Simulation summary

Li8Mn3O15Si4 (space group #8); r2SCAN+U; V/N 10.6 Å³/atom
TaMn7Ni8As8 (space group F-43m); r2SCAN; V/N 14.9 Å³/atom
BCu3O5 (space group #14); r2SCAN; V/N 9.5 Å³/atom
K4FeTe3 (space group C2/m); r2SCAN; V/N 39.5 Å³/atom